DFT results

Sr2ReRhO6 (R-3, No. 148)
functional: CHGNet 0.3.0 (machine-learned potential)
remark: without LO-TO splitting
ω<sub>max</sub>(Γ): 707 cm-1